First-principles data

gaseous PO(OMe), name: methoxooxophosphorus | binary-encounter-Bethe (BEB) theory on Hartree-Fock orbitals with an ωB97M-V threshold (remark: this method missed its lab check) | peak electron-impact total ionization cross section (TICS) 8.05 Å²
C (Fd-3m), Mo on C's site, charge -1, spin 1/2, about D2d symmetry, nucleus: C with 4 C at 1.50 to 1.56 Å, 2.57 Å from the atom with the most spin, mean of 4 alike | DD-PBE0 on HSE06 geometries | ¹³C isotropic hyperfine parameter a_iso 48.9 MHz | ¹³C anisotropic hyperfine parameter b (A∥ = a + 2b) 2.24 MHz | spin density integrated over the atom's Voronoi cell 0.021 electrons
bare Ta(110), Hf atom (in Cl3Hf; bonded to 3 Cl, and to 3 Ta of the surface) of the adsorbed product of the step HfCl4 → HfCl3* + Cl*, coverage 0.81 per nm² | r2SCAN+rVV10 (remark: the product may have lower forms) | shortest Hf-Cl bond distance 2.33 Å | length of the longest hafnium–chlorine bond 2.59 Å | closest Hf–Ta contact distance to the surface 2.88 Å | d_max(Hf–Ta) to the surface 3.03 Å | height along the surface normal, measured from the adsorbate-free slab's topmost heavy atom 2.3 Å
Si_In-substituted γ-InSe (R3m) at an Si fraction of 6.25% on the In site, 1.1×10²¹ cm⁻³, bulk vdW solid, neutral dopant array, site coordinated by 3 Se plus 1 In in the upper half of the layer (z), undoped-host lattice parameters from r2SCAN+rVV10, site point group 3m, SOC off | HSE06 on r2SCAN+rVV10 geometries (remark: not checked against measurements; another form is close in energy, and other methods may prefer it) | VBM shift upon doping, with host-core alignment -0.090 eV | spectral weight retained by the valence band edge 96 % | Si-projected weight of the valence-band edge 0.9 % | CBM energy of the doped crystal relative to the pristine CBM, after alignment at the host cores -0.432 eV | conduction-band-edge spectral weight after doping 63 % | Si share of the CB edge 12 %
Ge (germanium) (Fd-3m, #227), interstitial Cr at the coherent twin boundary on (111), defect charge of +1 | HSE06 on r2SCAN geometries (VASP) (remark: not checked against measurements) | segregation energy for the most stable site in the planar fault, with negative values meaning binding -0.111 eV
amorphous indium gallium zinc oxide with an atomic ratio of In:Ga:Zn = 5:1:3, O atom (neighbours Ga at 1.81 Å (which has 4 O), In at 2.10 Å (6 O), In at 2.27 Å (5 O); 3.37 Å from the defect) at an O vacancy (charge 0; the missing O was bonded to 4 In; nearest metals In at 1.8 Å, In at 1.9 Å, In at 1.9 Å, In at 3.6 Å and In at 3.7 Å) | r2SCAN (remark: such values missed their lab check; a learned potential made the glass) | ¹⁷O quadrupolar coupling constant C_Q 5.65 MHz | asymmetry parameter η of the electric field gradient tensor 0.58
interstitial N₂ molecule in 2:2:1 amorphous In-Ga-Zn oxide (ratio In:Ga:Zn) | HSE06 (relaxed in HSE06) (remark: a learned potential made the glass; not checked against measurements; a lower hop is often missed; one hop doesn't show how mobile it is; the sites that gave a value needn't be typical) | site-to-site standard deviation of the lowest activation energy for a single N₂ hop (sites beside voids, charge 0) 0.54 eV
clean InN(10-10), reaction SiH2Cl2(g) → SiH2Cl* + Cl* (dissociative adsorption; SiH2Cl goes to the N atom and Cl to the In atom) at two bonded surface atoms (bare In and bare N), 1.61 nm² cell | rev-vdW-DF2//r2SCAN+rVV10 (remark: not checked against measurements) | reaction energy relative to the separated reactants -2.88 eV
monoclinic hafnium oxide (P2₁/c, #14), aluminum dopant on a hafnium site adjacent to an oxygen monovacancy (Al_Hf–V_O), O site with Hf coordination number 3 and average bond distance 2.08 Å, supercell moment 1 μB for charge 0, 0 μB for charge -1, metastable atomic arrangement for charge -1 | HISS (remark: the host also self-traps holes; such values missed their lab check) | luminescence band width at 0 K for capture of a hole by the defect with charge -1 0.51 eV
amorphous In-Ga oxide (In:Ga = 1:1), metal atom (of those within 4 Å) whose 1s level changes most at an O vacancy (charge +2) | HSE06 ΔSCF on r2SCAN geometries (remark: not checked against measurements; a learned potential made the glass; without the cell's charged background, about 0.2 eV higher per unit of positive charge; some sites aren't minima in HSE06; some sites include a lasting rearrangement of the glass) | site-averaged In 3d CLS (27 In sites, site BE minus mean In BE in the defect-free film) 0.33 eV | ΔEB(In 3d) relative to the In average in the defect-free film (minimum of 27 In sites) -0.68 eV | In 3d BE shift vs. the defect-free film's In mean (highest of 27 sites occupied by In) 0.96 eV | In 3d ⟨ΔEb⟩ over the 4 sites with bonds to 4 O (zero at the mean In binding energy of the film without defects) 0.66 eV | In 3d ⟨ΔEb⟩ over the 16 sites with bonds to 5 O (zero at the mean In binding energy of the film without defects) 0.41 eV | In 3d ⟨ΔEb⟩ over the 7 sites with bonds to 6 O (zero at the mean In binding energy of the film without defects) -0.06 eV
reaction HF* → F* + H* on Si-terminated MnP-type RhSi(011) (axes b < a < c) precovered with 10.1 F per nm², 1.58 nm² surface supercell | harmonic transition-state theory on r2SCAN+rVV10//rev-vdW-DF2 (remark: the same calculation in rev-vdW-DF2 missed its lab check on clean surfaces' barriers; the surface itself rearranges; the layer rearranges into a lower form than its reference; the layer has a lower arrangement that the search missed; counts from the reactant's rearranged layer; the top may be too high, as its layer is in a higher form than the reactant's; may include a further rebuilding of the surface) | log10 of the forward rate coefficient in s⁻¹ at 200 °C 8.7 | log10 of the forward rate coefficient in s⁻¹ at 300 °C 9.4 | log10 of the forward rate coefficient in s⁻¹ at 400 °C 9.8
a-Ga-Zn-O (cation ratio Ga:Zn = 5:1), O atom (neighbours Ga at 1.87 Å (which has 3 O), Ga at 1.90 Å (5 O), Zn at 1.94 Å (3 O); 2.88 Å from the defect) at an O vacancy with one H 2.9 Å away (charge 0; as H on metal; the missing O was bonded to 3 Ga; the metals nearest to the vacant site are Ga at 1.7 Å, Ga at 1.8 Å, Ga at 2.2 Å, Ga at 3.4 Å and Ga at 3.4 Å) | r2SCAN (remark: a learned potential made the glass; this form is never the stable one in HSE06) | s-like net spin within the atom's PAW radius 0.008 electrons | on-site p spin magnetisation within the PAW radius 0.073 electrons
the aqueous cleavage of the Si-O bond of Si(OH)3-OC(O)CH3 (a cluster model of deposited SiO2) by OH⁻, 3 further explicit waters, etchant at 1 mol/L, associative path | ωB97M-V/C-PCM//B3LYP-D4 (remark: this method missed its lab check) | Gibbs free energy barrier at 25 °C (largest rise from the reactants or any preceding minimum) 51.3 kJ/mol | log10(k_Eyring/s⁻¹) per bond at 25 °C with 1 mol/L etchant 3.8
θ-alumina (C2/m, #12), oxygen monovacancy (V_O), O site with Al coordination number 3 and average bond distance 1.83 Å, supercell moment 1 μB for charge +1, 0 μB for charge 0, metastable atomic arrangement for charge 0 | HSE06 (remark: one charge is never the lowest (negative U); such values missed their lab check) | PL FWHM (0 K, electron capture, initial charge +1) 0.69 eV | luminescence band width at 0 K for capture of a hole by the defect with charge 0 0.74 eV
cubic yttrium oxide, hafnium dopant on an yttrium site adjacent to a nitrogen dopant on an oxygen site (Hf_Y–N_O), global-minimum configuration found for each charge state | r2SCAN (remark: the supercell may bias an open shell's anisotropy; unreliable, as a carrier is only weakly bound; not checked against measurements) | minimum eigenvalue of the elastic dipole tensor P(q = -1), electron chemical potential at the VBM (positive for a defect that expands the host) -3.9 eV | intermediate principal double-force moment of the defect (elastic dipole, positive = expansive), charge -1, Fermi level at the top of the valence band -1.8 eV | largest principal elastic dipole component, q = -1, Fermi level referenced to and set at the VBM (positive sign for lattice dilation) -0.9 eV
Sn at the (20-21)[1-210] symmetric tilt grain boundary in hcp Ru, substituting on the most compressed Ru site, one solute atom per 0.72 nm² | r2SCAN (remark: this method missed its lab check) | solute segregation energy, referenced to a substitutional site in bulk Ru (negative values favour segregation) 0.03 eV